DFT results

Compound  Symmetry  Functional  Remark  Result
magnesium scandium selenide  I-42m, #121  GAM  -  elastic constant C$_{13}$ 18.24 GPa; elastic constant C$_{33}$ 32.10 GPa; elastic constant C$_{44}$ 12.32 GPa; Poisson's ratio ν$_H$ in the Hill approximation 0.315
Bi$_3$O$_4$I  P4/mmm, #123  LDA  -  elastic constant C$_{13}$ 40.36 GPa; elastic constant C$_{33}$ 80.98 GPa; elastic constant C$_{44}$ 31.51 GPa; Poisson's ratio ν$_H$ in the Hill approximation 0.275; v$_L$ (polycrystal) 3.680 km/s; aggregate shear-wave velocity V$_S$ 2.049 km/s
HfAlC$_2$  P4/mmm, #123  LDA  -  elastic constant C$_{13}$ 119.6 GPa; elastic constant C$_{33}$ 389.5 GPa; elastic constant C$_{44}$ 90.43 GPa; Poisson's ratio ν$_H$ in the Hill approximation 0.273; v$_L$ (polycrystal) 6.639 km/s; aggregate shear-wave velocity V$_S$ 3.712 km/s
ZrAg2In  P4mm  PBEsol  -  elastic constant C$_{13}$ 105.3 GPa; elastic constant C$_{33}$ 116.2 GPa; elastic constant C$_{44}$ 63.93 GPa; direction-averaged ω$_p$ 4.859 eV; basal-plane Drude plasma energy ħω_p 4.824 eV; Drude ħω_p (c-axis component) 4.928 eV
ScRh2Pt  P4/mmm  HSE06  -  elastic constant C$_{13}$ 164.4 GPa; elastic constant C$_{33}$ 315.6 GPa; elastic constant C$_{44}$ 145.9 GPa; Poisson's ratio ν$_H$ in the Hill approximation 0.274; v$_L$ (polycrystal) 5.437 km/s; aggregate shear-wave velocity V$_S$ 3.034 km/s
Mn$_3$MoRu$_2$  P4/mmm, #123  PBEsol  doubtful  elastic constant C$_{13}$ 192.4 GPa; elastic constant C$_{33}$ 329.8 GPa; elastic constant C$_{44}$ 111.2 GPa; largest local magnetic moment (spin contribution) 2.774 Bohr magnetons; Poisson's ratio ν$_H$ in the Hill approximation 0.332; v$_L$ (polycrystal) 5.997 km/s
CsSnP  R3m, #160  PBEsol  -  elastic constant C$_{13}$ 16.38 GPa; elastic constant C$_{33}$ 49.67 GPa; elastic constant C$_{44}$ 18.28 GPa; Poisson's ratio ν$_H$ in the Hill approximation 0.245; v$_L$ (polycrystal) 3.320 km/s; aggregate shear-wave velocity V$_S$ 1.930 km/s
Sr$_2$PdCu  R3m, #160  r²SCAN  -  elastic constant C$_{13}$ 9.42 GPa; elastic constant C$_{33}$ 31.93 GPa; elastic constant C$_{44}$ 5.29 GPa; Poisson's ratio ν$_H$ in the Hill approximation 0.319; v$_L$ (polycrystal) 2.996 km/s; aggregate shear-wave velocity V$_S$ 1.546 km/s